Simulation summary

The substitutional Si-Cl pair (both on Cu sites) in cubic Cu in Fm-3m (108-site supercell, pair separation 3.75 Å, lattice-site separation 3.57 Å, 4 common host neighbors) was studied in r²SCAN, where its relaxation volume change ΔV<sub>rel</sub> on pairing equals -0.1 Å3, its largest displacement among the host lattice atoms equals 0.11 angstrom, its Bader charge on Si equals 0.07 e, its d<sub>min</sub>(Si-Cu) equals 2.51 angstrom, its off-centre shift of silicon relative to its lattice site equals 0.01 angstrom and its Bader charge on Cl equals -0.61 e.